Simulation summary

ordered W0.5Mo0.5O3 in P4cc by PBEsol => cell length a 5.199 Å, c 7.975 Å, ρ 5.789 g/cc, mean NN distance 1.812 Å, smallest first-neighbour distance of tungsten 1.750 Å, longest W bond length in the first coordination shell 1.896 Å